Computed values

| Compound | Symmetry | Case | Method | Remark | Surface formation energy [J/m2] |
|---|---|---|---|---|---|
| ZrPtPdIn | F-43m | (110) surface, 4.6 Å film | HSE12+SOC | doubtful: it includes the strain energy of another functional's geometry | 1.42 |
| YIrGe | Pnma | (110) surface, 5.4 Å film | r2SCAN | - | 1.76 |